Q: What does DFT-PBE give for WO3 (Pm-3m) (+1% biaxial strain in the (001) plane)?
A: The total energy per atom referenced to zero strain is 5.344 meV atom⁻¹ and the average in-plane normal stress (+ tensile, − compressive) is 6.049 GPa.

Task: estimate the DFT-PBEsol result for CdZnSeTe (P3m1) (remark: without LO-TO splitting).
Answer: highest Γ-point phonon frequency 185 cm-1